compound & case & theory & Bader charge of Cu (ground state) [e] & Bader charge of Cu (with the core hole, counting its charge) [e] & range of the initial-state Cu 2p3/2 shifts over the like atoms (highest less lowest) [eV] \\
\hline
uncovered (111) face of copper & surface Cu atom (bonded to H and 9 Cu, and to Si of the adsorbate; 0.1 Å above the adsorbate-free surface's top heavy atom; one of 2 alike) beside intact adsorbed (di-sec-butylamino)silane, coverage 1.14 per nm² & r²SCAN on r²SCAN+rVV10 geometries & -0.01 & 0.50 & 0.09 \\